Computed values

compound & symmetry & system & theory & remark & result \\
\hline
α-quartz silica & No. 154 & Sn_Si center, charge -1, spin 1/2, about C1 symmetry, nucleus: O with 2 Si at 1.60 to 1.64 Å, 3.31 Å from the atom with the most spin & r2SCAN on HSE06 geometries & a lower, rearranged state exists & ¹⁷O quadrupolar coupling constant CQ -5.30 MHz; Voronoi spin population of the atom 0.028 electrons \\
corundum (alumina) & - & V_Al center, charge +2, spin 3/2, about C1 symmetry, nucleus: O with 4 Al at 1.88 to 2.04 Å, 5.12 Å from the atom with the most spin & PBEsol on HSE06 geometries & a lower, rearranged state exists; the state is in doubt; the sign means little, as η is near 1 & ¹⁷O quadrupolar coupling constant CQ -1.45 MHz \\
monoclinic hafnium oxide & No. 14 & O_i center, charge +1, spin 1/2, about C1 symmetry, nucleus: O with 3 Hf at 2.05 to 2.13 Å and 1 O at 2.30 Å, 2.3 Å from the atom with the most spin & r2SCAN on HSE06 geometries & - & ¹⁷O quadrupolar coupling constant CQ 1.10 MHz; Voronoi spin population of the atom 0.110 electrons \\